Computed values

Formula  System  Method  Remark  Result
amorphous HfO2 with 6.7 OH per nm²  methoxo(methyl)bis(methylcyclopentadienyl)hafnium adsorbed on a full inhibitor layer of ethanol (bound by EtOH + OH* → C2H5O* + H2O; 5.9 per nm²), less one molecule per cell,, 1.19 nm² cell, gas at 10 Pa  transition-state theory on optB88-vdW//r2SCAN+rVV10  not checked against measurements; one patch of a glass that a learned potential made; with estimated vibrations  log10(equilibrium coverage) of the molecularly adsorbed species at 250 °C, as a fraction of sites and with reactions neglected -3.9
clean Co(0001)  H2O adsorbed on a full inhibitor layer of 3-hexyne (bound by hexyne → C6H9* + ½ H2; 3.4 per nm²), at a gas pressure of 10 Pa, in a 1.47 nm² simulation cell  transition-state theory on r2SCAN+rVV10  this method missed its lab check on layers' densities and losses  log10(equilibrium coverage) of the molecularly adsorbed species at 250 °C, as a fraction of sites and with reactions neglected -7.6
AlN(0001), with NH2 on three in four of the top Al atoms and NH3 on the rest, carrying the product of N-H* + MoO2(acac)2 → N-MoO(OH)(acac)2*  H2 adsorbed, at a gas pressure of 10 Pa, in a 1.00 nm² simulation cell  transition-state theory on optB88-vdW//r2SCAN+rVV10  not checked against measurements; the polar slab has an unscreened field; the precursor's own reaction is doubtful; the reference surface relaxed to a lower form  log10(equilibrium coverage) of the molecularly adsorbed species at 250 °C, as a fraction of sites and with reactions neglected -7.3
(2×1)-O/W(110) with 1/2 ML of O at 3-fold sites  bis(ethylcyclopentadienyl)ruthenium adsorbed on a full inhibitor layer of (dimethylamino)trimethylsilane (bound by SiMe3(NMe2) → SiC3H9* + C2H6N*; 1.2 per nm²), at a gas pressure of 10 Pa, in a 1.70 nm² simulation cell  transition-state theory on optB88-vdW//r2SCAN+rVV10  not checked against measurements; with estimated vibrations  log10(equilibrium coverage) of the molecularly adsorbed species at 250 °C, as a fraction of sites and with reactions neglected -2.6
amorphous Ta2O5 at an OH density of 4.7 per nm² with adsorbed Mo(cht)(CO)2*, formed by loss of CO from Mo(cht)(CO)3  H2 adsorbed, at a gas pressure of 10 Pa, in a 1.27 nm² simulation cell  transition-state theory on HSE06-D3(BJ)//r2SCAN+rVV10  not checked against measurements; one patch of a glass that a learned potential made; the slab has a lower form  log10(equilibrium coverage) of the molecularly adsorbed species at 250 °C, as a fraction of sites and with reactions neglected -8.4
clean Ru(0001)  tricarbonyl(trimethylenemethane)ruthenium adsorbed on a full inhibitor layer of butyltrihydroxysilane (bound by Si(nBu)(OH)3 → SiC4H11O3* + ½ H2; 5.1 per nm²), at a gas pressure of 10 Pa, in a 1.57 nm² simulation cell  transition-state theory on rev-vdW-DF2//r2SCAN+rVV10  not checked against measurements; with estimated vibrations  log10(equilibrium coverage) of the molecularly adsorbed species at 250 °C, as a fraction of sites and with reactions neglected -11.3
clean Mo(110)  MoF6 adsorbed on a full inhibitor layer of trimethoxy(propyl)silane (bound by Si(nPr)(OMe)3 → SiC5H13O2* + CH2O* + ½ H2; 2.0 per nm²), less one molecule per cell,, at a gas pressure of 10 Pa, in a 1.54 nm² simulation cell  transition-state theory on r2SCAN+rVV10  not checked against measurements; the reference layer relaxed to a lower form; with estimated vibrations  log10(equilibrium coverage) of the molecularly adsorbed species at 400 °C, as a fraction of sites and with reactions neglected 0.0
clean (100)-oriented TiN surface  dicarbonyl(cyclopentadienyl)(ethyl)ruthenium adsorbed on a full inhibitor layer of acetic acid (bound by AcOH → C2H3O2* + ½ H2; 5.6 per nm²), less one molecule per cell,, at a gas pressure of 10 Pa, in a 1.78 nm² simulation cell  transition-state theory on rev-vdW-DF2//r2SCAN+rVV10  not checked against measurements; with estimated vibrations  log10(equilibrium coverage) of the molecularly adsorbed species at 250 °C, as a fraction of sites and with reactions neglected -4.9
clean Cu(111)  tetrakis(dimethylamido)hafnium adsorbed on a full inhibitor layer of octylphosphonic acid (bound by OctPO3H2 → PC8H18O3* + ½ H2; 5.4 per nm²), less one molecule per cell,, at a gas pressure of 10 Pa, in a 1.48 nm² simulation cell  transition-state theory on rev-vdW-DF2//r2SCAN+rVV10  not checked against measurements; the reference layer relaxed to a lower form; with estimated vibrations  log10(equilibrium coverage) of the molecularly adsorbed species at 250 °C, as a fraction of sites and with reactions neglected -11.9
disordered RuO2 layer on Ru(0001), with 3.8 OH per nm² (a model of ruthenium's native oxide)  H2O adsorbed on a full inhibitor layer of aniline (bound by aniline + OH* → C6H6N* + H2O; 3.8 per nm²), at a gas pressure of 10 Pa, in a 1.57 nm² simulation cell  transition-state theory on optB88-vdW//r2SCAN+rVV10  r2SCAN+rVV10 missed its lab check on layers' densities and losses; its electronic state is in doubt; one patch of a glass that a learned potential made  log10(equilibrium coverage) of the molecularly adsorbed species at 250 °C, as a fraction of sites and with reactions neglected -2.7
amorphous SiO2 with 4.1 OH per nm² after the reaction O-H* + CoCp(CO)2 → O-Co(CO)2* + CpH  H2 adsorbed, at a gas pressure of 10 Pa, in a 1.45 nm² simulation cell  transition-state theory on HSE06-D3(BJ)//r2SCAN+rVV10  not checked against measurements; one patch of a glass that a learned potential made; the precursor's own reaction is doubtful; the slab has a lower form  log10(equilibrium coverage) of the molecularly adsorbed species at 250 °C, as a fraction of sites and with reactions neglected -7.0
a-Si3N4 slab terminated by NH2 (4.3 nm⁻²) and NH (4.3 nm⁻²)  tetrakis(dimethylamido)hafnium adsorbed on a full inhibitor layer of phenol (bound by phenol → C6H5O* + H*; 1.7 per nm²), at a gas pressure of 10 Pa, in a 1.16 nm² simulation cell  transition-state theory on rev-vdW-DF2//r2SCAN+rVV10  not checked against measurements; one patch of a glass that a learned potential made; the slab has a lower form; with estimated vibrations  log10(equilibrium coverage) of the molecularly adsorbed species at 250 °C, as a fraction of sites and with reactions neglected -6.6
bare C54-TiSi2(001)  H2O adsorbed on a full inhibitor layer of butanal (bound by butanal → C4H7O* + H*; 3.8 per nm²), 1.57 nm² cell, gas at 10 Pa  transition-state theory on r2SCAN+rVV10  this method missed its lab check on layers' densities and losses; the slab has a lower form  log10(equilibrium coverage) of the molecularly adsorbed species at 250 °C, as a fraction of sites and with reactions neglected -5.8
amorphous WO3 slab with a surface OH density of 4.1 per nm², modeling the native oxide on tungsten  HfCl4 adsorbed on a full inhibitor layer of trimethoxy(propyl)silane (bound by Si(nPr)(OMe)3 + H* → SiC5H13O2* + CH4O; 2.0 per nm²), less one molecule per cell,, at a gas pressure of 10 Pa, in a 1.46 nm² simulation cell  transition-state theory on rev-vdW-DF2//r2SCAN+rVV10  not checked against measurements; one patch of a glass that a learned potential made; with estimated vibrations  log10(equilibrium coverage) of the molecularly adsorbed species at 250 °C, as a fraction of sites and with reactions neglected -1.1
wurtzite CoO(0001) with 5.7 bridging OH per nm² (a model of cobalt's native oxide), carrying the product of O-H* + Mo(NMe2)4 → O-Mo(NMe2)3* + HNMe2  H2 adsorbed, 1.40 nm² cell, gas at 10 Pa  transition-state theory on HSE06-D3(BJ)//r2SCAN+rVV10  not checked against measurements; the precursor's own reaction is doubtful; the reference surface relaxed to a lower form  log10(equilibrium coverage) of the molecularly adsorbed species at 250 °C, as a fraction of sites and with reactions neglected -7.8
clean Ir(111)  MoF6 adsorbed, at a gas pressure of 10 Pa, in a 1.02 nm² simulation cell  transition-state theory on rev-vdW-DF2//r2SCAN+rVV10  this method missed its lab check on desorption; the adsorbed molecule has a nearly broken bond  log10(equilibrium coverage) of the molecularly adsorbed species at 250 °C, as a fraction of sites and with reactions neglected -10.7